First-principles data

TiNi2Al [Fm-3m], (110) surface, 4.1 Å film by WC -> computed band-gap energy 0.00 eV; vs lab value: bulk TiNi2Al (Heusler, Fm-3m): band gap = 0 eV (a metal, no gap)
tetragonal EuSn2Zn2 [P4/nmm, tetragonal] by PBEsol+SOC -> computed band-gap energy 0.00 eV
K2AcBiTe4 [P2/m] by DFT-LDA -> computed band-gap energy 1.23 eV
Zr4GaSi, (101) film, about 8 Å thick (on the ordered crystal's own axes), with Al for the outermost Ga by r2SCAN meta-GGA -> computed band-gap energy 0.00 eV
rhombohedral Au4MgYZn2 [R-3m, rhombohedral], (11-20) facet, d_slab = 6.7 Å by HSE06 hybrid DFT -> computed band-gap energy 0.00 eV
tetragonal AgSe2Y [P-42_1m, tetragonal] by DFT-LDA -> computed band-gap energy 0.84 eV
tetragonal C5Ta4W [I4/mmm, tetragonal] by HSE06 hybrid DFT -> computed band-gap energy 0.00 eV
orthorhombic ClCrS [Pmmn, orthorhombic], nanosheet, number of layers: 1 by HSE06 hybrid DFT -> computed band-gap energy 1.92 eV
RbO2F2 [C2/m], (100) surface, 10.0 Å film by HSEsol -> computed band-gap energy 0.00 eV
trigonal BInSb2 [P3m1, trigonal], (11-20) facet, d_slab = 4.0 Å by DFT (PBEsol) -> computed band-gap energy 0.63 eV
rhombohedral As2GaIn [R-3m, rhombohedral], (11-20) facet, d_slab = 9.6 Å by HSE06 hybrid DFT -> computed band-gap energy 0.00 eV; vs lab value: Ga0.5In0.5As (alloy): band gap = 0.8 eV (polycrystal, 100 K, direct, n = 5e16 to 2.5e18 cm-3, photoconductivity)
cubic AgCl6Cs2Ir [Fm-3m, cubic], (110) facet, d_slab = 7.1 Å by DFT (PBEsol) -> computed band-gap energy 0.58 eV